First-principles data

Task: estimate the r2SCAN with HSE06's shift result for Ge₄₇Sb₁₃Se₄₀ glass (at.%) (remark: a learned potential made the glass).
Answer: RI at 1550 nm 4.130